Simulation summary

compound; space group; method; result
C12H16N2O4S; C2; r²SCAN+rVV10; "N 2p PDOS per atom integrated over occupied states 4.0; band center ε_2p − E_VBM of occupied N states -6.93 eV; S 3p PDOS per atom integrated over occupied states 1.2; band center ε_3p − E_VBM of occupied S states -5.57 eV"
In2GeSe; I-42d, tetragonal; r²SCAN+rVV10; "electron effective mass for density of states calculations 0.022 mₑ; effective DOS Nc (T = 300 K) 8.2e+16 per cm³; energy separation to the next conduction band 1.52 eV; hole effective mass 0.61 mₑ; mh* (DOS) 3.3 mₑ; effective DOS Nv (T = 300 K) 1.5e+20 per cm³"
GaGeS; R-3m; r²SCAN+rVV10; CBM effective mass 0.17 mₑ
Pd5BiSe2; I4/mmm, tetragonal; r²SCAN+rVV10; "Pd 4d PDOS per atom integrated over occupied states 9.2; barycentre of the filled part of the Pd 4d band referenced to the Fermi energy -3.10 eV; Bi 6s PDOS per atom integrated over occupied states 1.8; barycentre of the filled part of the Bi 6s band referenced to the Fermi energy -11.36 eV; Bi 6p PDOS per atom integrated over occupied states 3.0; barycentre of the filled part of the Bi 6p band referenced to the Fermi energy -4.68 eV"
YCrSe3; Pnma, orthorhombic; DFT-r2SCAN; "NN Cr–Se separation 2.49 Å; NN Y–Se separation 2.91 Å"
RbNa2MnH6; P2_1/c, monoclinic; DFT-r2SCAN; ΔEf -0.18 eV per atom
C5H9NO6S; P-1, triclinic; r²SCAN+SOC; "valence-band spin-splitting energy 0.00 meV; valence-band spin-splitting coefficient α 0.00 eV Å; conduction-band spin splitting Δc 0.00 meV; k-linear conduction-band spin-splitting coefficient 0.00 eV Å"
Lu5Ir2; C2/c, monoclinic; DFT-r2SCAN; "D(EF) with spin-orbit interaction 0.69 per eV per atom; E_coh (SOC) 5.56 eV per atom"